{"compound": "C12H25NO5", "space_group": "P1", "method": "r2SCAN+rVV10", "energy above the convex hull [meV/atom]": 81, "E_coh per atom [eV atom⁻¹]": 4.37, "density [g/cm^3]": 1.29}
{"compound": "Zr2Ni2Cu2GaAl", "space_group": "P-4m2", "method": "r2SCAN", "PDOS(E_F) of zirconium 4d orbitals per eV per atom of Zr": 0.59, "PDOS(E_F) of nickel 3d orbitals per eV per atom of Ni": 0.41, "PDOS(E_F) of copper 3d orbitals per eV per atom of Cu": 0.14, "PDOS(E_F) of gallium 4s orbitals per eV per atom of Ga": 0.010, "PDOS(E_F) of gallium 4p orbitals per eV per atom of Ga": 0.22, "PDOS(E_F) of aluminum 3p orbitals per eV per atom of Al": 0.25}
{"compound": "NbMnNi6", "space_group": "P4/mmm", "method": "r2SCAN", "PDOS(E_F) of niobium 4d orbitals per eV per atom of Nb": 0.23, "PDOS(E_F) of manganese 3d orbitals per eV per atom of Mn": 0.17, "PDOS(E_F) of nickel 3d orbitals per eV per atom of Ni": 0.58}
{"compound": "NbRu2Zn", "space_group": "P4/mmm", "method": "r2SCAN", "L*": 82, "a* value": -4, "CIELAB b*": -2, "chroma C*": 4}
{"compound": "MgPt7Sb2P2", "space_group": "I4/mmm", "method": "r2SCAN", "mean Mg Bader volume [Å^3]": 5.0, "mean Pt Bader volume [Å^3]": 20.1, "mean Sb Bader volume [Å^3]": 21.9, "mean P Bader volume [Å^3]": 14.8}
{"compound": "Sr2IrAuN", "space_group": "P4/mmm", "method": "r2SCAN", "E_f [eV atom⁻¹]": -0.79}
{"compound": "RbKPdS2", "space_group": "Imm2", "method": "r2SCAN+rVV10", "energy above the convex hull [meV/atom]": 7, "E_coh per atom [eV atom⁻¹]": 3.54, "density [g/cm^3]": 3.95}
{"compound": "NaMn2CrCl8", "space_group": "P2/m", "method": "HSE06", "calculated bandgap energy [eV]": 2.40}
{"compound": "KPbScBr6", "space_group": "P-31c", "method": "r2SCAN+rVV10", "energy separation between the two highest valence bands [eV]": 0.00}
{"compound": "FePd2Se2", "space_group": "Ibam", "method": "r2SCAN", "log-log slope of magnetic moment versus volume": 1.06, "incompressibility K [GPa]": 91.4}
{"compound": "Bi2Ge2Te5", "space_group": "R3m", "method": "HSE06", "calculated bandgap energy [eV]": 0.47}
{"compound": "SrMgAg2", "space_group": "P63/mmc", "method": "r2SCAN", "single-crystal elastic constant C11 [GPa]": 75.2, "single-crystal elastic constant C12 [GPa]": 36.1, "single-crystal elastic constant C13 [GPa]": 20.2, "single-crystal elastic constant C33 [GPa]": 39.3, "single-crystal elastic constant C44 [GPa]": 15.9}
{"compound": "ScMn3Ni8", "space_group": "P3m1", "method": "r2SCAN", "PDOS(E_F) of scandium 3d orbitals per eV per atom of Sc": 0.54, "PDOS(E_F) of manganese 3d orbitals per eV per atom of Mn": 0.34, "PDOS(E_F) of nickel 3d orbitals per eV per atom of Ni": 1.07}
{"compound": "Ca3Ta2O8", "space_group": "C2/c", "method": "r2SCAN", "V_zz(Ta) [×10²¹ V/m²]": -17.3, "Ta-site field-gradient asymmetry parameter": 0.74, "magnitude of e²qQ/h at the Ta site [MHz]": 1328, "maximum tantalum nuclear quadrupole resonance (NQR) frequency [MHz]": 268}
{"compound": "Ba6PSe4", "space_group": "Cmcm", "method": "r2SCAN+rVV10", "total magnetic moment per atom [μB/atom]": 0.09}
{"compound": "C15 Laves phase CeRh2", "lab value": "bulk modulus = 70 GPa (approximate value)", "method": "r2SCAN", "incompressibility K [GPa]": 146}
{"compound": "Co8Ge2B3", "space_group": "Pmmn", "method": "r2SCAN", "density of states at the Fermi level [per eV per atom]": 0.44}
{"compound": "SrSn3Te4", "space_group": "P4/mmm", "method": "r2SCAN+rVV10", "E_f [eV atom⁻¹]": -0.69}
{"compound": "Li4Cu3AcF12", "space_group": "Im-3", "method": "r2SCAN+U", "site-projected magnetic moment of Cu [μ_B]": 0.55}
{"compound": "C10H12Cl4MnN2", "space_group": "P-1", "method": "HSE06", "calculated lowest direct bandgap [eV]": 3.61}
{"compound": "CrPoBr", "space_group": "P3m1", "method": "r2SCAN+rVV10", "effective mass of electrons [m_e]": 1.00}
{"compound": "TbPd2Ge2", "space_group": "I4/mmm", "method": "r2SCAN", "mean Tb Bader volume [Å^3]": 17.6, "mean Pd Bader volume [Å^3]": 18.9, "mean Ge Bader volume [Å^3]": 17.8}
{"compound": "Na2Hf2SnSe6", "space_group": "C2/m", "method": "r2SCAN+rVV10", "magnitude of e²qQ/h at the Hf site [MHz]": 111, "maximum hafnium nuclear quadrupole resonance (NQR) frequency [MHz]": 22.9, "V_zz(Sn) [×10²¹ V/m²]": -2.91, "Sn-site field-gradient asymmetry parameter": 0.23}
{"compound": "Au4SnSb", "space_group": "P1", "method": "r2SCAN", "compression modulus [GPa]": 92}